{"compound": "monoclinic HfO2", "system": "hydrogen interstitial defect complexed with fluorine on the oxygen site, charge -1, spin 1/2, on the O site with 3 Hf at a mean 2.08 Å, about C1 symmetry, nucleus: O with 4 Hf at 2.12 to 2.28 Å, 2.12 Å from the atom with the most spin", "method": "HSE06 hybrid DFT", "remark": "this charge is never the stable one", "oxygen-17 hyperfine interaction tensor eigenvalue closest to zero [MHz]": 0.39, "¹⁷O principal hyperfine coupling constant (middle by magnitude) [MHz]": 1.19, "largest-magnitude principal value of the ¹⁷O hyperfine tensor [MHz]": -16.5, "core spin-polarisation contribution to A_iso(¹⁷O) [MHz]": 3.29}